Simulation summary

r²SCAN predicts that Ti3CN2 (space group C2/c, No. 15) has a ΔH_f of -1.70 eV per atom. GGA-PBEsol predicts that a nanosheet of silicon (Si) (remark: without LO-TO splitting) has an ω_max(Γ) of 592 cm⁻¹.